Simulation summary

Crystal; Symmetry; Case; Functional; Remark; Result
3C-silicon carbide; #216; B-on-C substitution next to a B-on-Si substitution, 3C polytype, charge +1, spin 1/2, about Cs symmetry, nucleus: B with 3 Si at 1.93 to 1.99 Å, part of the defect and with the most spin; DD-PBE0 on HSE06 geometries; probably depends on the cell's size; "isotropic hyperfine parameter a for ¹¹B 1.87 MHz; axial part b of the boron-11 hyperfine tensor (where A∥ = a + 2b) 19.2 MHz; CQ(¹¹B) 5.05 MHz; net unpaired spin inside the atomic Voronoi polyhedron 0.246 electrons"
h-boron nitride; -; C-on-B substitution next to a Mg-on-B substitution, at the measured lattice, charge +1, spin 1/2, about C1 symmetry, nucleus: B with 3 N at 1.42 to 1.44 Å, 1.42 Å from the atom with the most spin; r2SCAN on HSE06 geometries; in a test radical the isotropic part was over 25% off the all-electron value; "isotropic hyperfine parameter a for ¹¹B -18.3 MHz; axial part b of the boron-11 hyperfine tensor (where A∥ = a + 2b) 3.26 MHz"
diamond cubic silicon; -; B on a lattice site next to Se on a lattice site, charge 0, spin 1/2, about Cs symmetry, nucleus: B with 3 Si at 2.07 Å and 1 Se at 2.38 Å, part of the defect, 4.1 Å from the atom with the most spin; HSE06; "probably depends on the cell's size; in a test radical the isotropic part was over 25% off the all-electron value"; "isotropic hyperfine parameter a for ¹¹B 7.26 MHz; axial part b of the boron-11 hyperfine tensor (where A∥ = a + 2b) 4.67 MHz"
wurtzite gallium nitride; #186; B-on-Ga substitution next to a Mn-on-Ga substitution, charge +2, spin 1, about Cs symmetry, nucleus: B with 3 N at 1.53 Å, part of the defect, 3.64 Å from the atom with the most spin; r2SCAN on HSE06 geometries; in a test radical the isotropic part was over 25% off the all-electron value; "isotropic hyperfine parameter a for ¹¹B -0.10 MHz; axial part b of the boron-11 hyperfine tensor (where A∥ = a + 2b) 0.53 MHz"
wurtzite AlN; P63mc; B on Al's site next to interstitial H, charge 0, spin 1/2, about Cs symmetry, nucleus: B with 3 N at 1.60 Å and 2 Al at 2.45 to 2.46 Å, part of the defect and with the most spin; PBEsol on HSE06 geometries; this charge is never the stable one; "isotropic hyperfine parameter a for ¹¹B 99.0 MHz; axial part b of the boron-11 hyperfine tensor (where A∥ = a + 2b) 32.6 MHz; CQ(¹¹B) -0.19 MHz; net unpaired spin inside the atomic Voronoi polyhedron 0.443 electrons"
alpha-quartz silica; #154; B-on-Si substitution next to a S-on-O substitution, charge 0, spin 1/2, about C1 symmetry, nucleus: B with 3 O at 1.37 Å, part of the defect, 2.52 Å from the atom with the most spin; r2SCAN on HSE06 geometries; in a test radical the isotropic part was over 25% off the all-electron value; "isotropic hyperfine parameter a for ¹¹B -0.84 MHz; axial part b of the boron-11 hyperfine tensor (where A∥ = a + 2b) 0.76 MHz"